At the rev-vdW-DF2//PBE0-D3(BJ) level, the gas-phase reaction Nb((CH3)3CN)(N(CH3)2)3 → Nb(CH3C(CH3)N)(N(CH3)2)3 + CH3 (remark: not checked against measurements) shows a ΔH_rxn at 298 K of 268.9 kJ mol⁻¹.
According to PW6B95-D3(BJ)//ωB97X-D3(BJ), SiH₂Cl₂ oxidative addition to [Ru(dmbd)(CO)₂] forming [Ru(SiH₂Cl)(dmbd)Cl(CO)₂] in the gas phase (dmbd: 2,3-dimethylbutadiene) (remark: the same calculation in ωB97M-V missed its lab check on transition metals' reaction enthalpies) has a heat of reaction ΔH at 298 K of -62.5 kJ mol⁻¹.
At the r²SCAN-D4//PBE0-D3(BJ) level, the gas-phase reaction HN(CH3)2 → CH3NCH2 + H2 (remark: not checked against measurements) shows a ΔH_rxn at 298 K of 101.9 kJ mol⁻¹.
According to PBE0-D3(BJ)//ωB97X-D3(BJ), the gas-phase ligand exchange Ir(C2H4)2Cp + AlCl3 → Ir(C2H4)2Cl + AlCpCl2 (remark: not checked against measurements) has a heat of reaction ΔH at 298 K of 159.7 kJ mol⁻¹.
At the r²SCAN+rVV10//PBE0-D3(BJ) level, the gas-phase reaction AlH2(dmap) → AlH2 + dmap (dmap: 1-dimethylamino-2-propoxide) (remark: not checked against measurements) shows a ΔH_rxn at 298 K of 536.0 kJ mol⁻¹.
According to CCSD(T)//PBE0-D3(BJ), the gas-phase reaction CHCCHO → CHCCO + H has a ΔH_rxn at 298 K of 378.0 kJ mol⁻¹.
At the r²SCAN-D4//ωB97X-D3(BJ) level, the exchange reaction GeCl₄(g) + AlI₃(g) → GeCl₃I(g) + AlClI₂(g) (remark: not checked against measurements) shows a heat of reaction ΔH at 298 K of -18.8 kJ mol⁻¹.
At the PBE0-D3(BJ) level, the gas-phase reaction TeH(NHtBu) → Te + tBuNH2 (remark: not checked against measurements; spin-orbit coupling is treated only roughly) shows a heat of reaction at 298 K (ΔH, negative if exothermic) of 56.3 kJ mol⁻¹ and an entropy of reaction, ΔS_rxn (T = 298 K, P = 1 bar) of 121 J/(mol K).